bare Mo(110) surface, reaction [C6H17N2Si]* + Mo(C6H6)2 → [C6H17N2Si]Mo(C6H6)* + C6H6 at a full inhibitor layer of bis(dimethylamino)dimethylsilane (bound by SiMe2(NMe2)2 → SiC6H17N2* + ½ H2; 2.0 per nm²), 1.54 nm² cell | r2SCAN+rVV10 (remark: not checked against measurements; a spectator ligand has slipped on or left its metal; from a constrained structure, not a true saddle) | activation barrier (from the adsorbed state) 2.63 eV
amorphous SiO2 with 4.1 OH per nm², C6H6 adsorbed, 1.45 nm² cell | HSE06-D3(BJ)//r2SCAN+rVV10 (remark: not checked against measurements; one patch of a glass that a learned potential made; the slab has a lower form) | molecular adsorption energy (negative if bound) -0.78 eV
8-cation-layer α-Al2O3(0001) slab (corundum, R-3c) in vacuum, indexed on a 4.8 × 4.8 × 13.0 Å cell, with 3 H2O taken up on each face per 20 Å² cell | one-shot HSE06 on r2SCAN+rVV10 orbitals and geometries (remark: not checked against measurements; sensitive to the arrangement of H; the k-mesh can miss a band edge) | ionisation energy (mean of both faces) 6.34 eV
O-site vacancy at the (010)-plane 180° domain wall in Pca2₁ orthorhombic HfO2, with the tetragonal pattern reversed and the polar layers in register, which is locally Pbca, charge +2, defect at (0.25, 0.75, 0.25) of the non-polar parent's cell, 3-fold O site, one defect per 53 Å² of wall | PBEsol on r2SCAN+rVV10 geometries (remark: not checked against measurements; uncorrected for its images' field, which can attract the wall) | binding energy to the wall (positive if they attract) -0.002 eV | size of its energy difference between the two domains 0.000 eV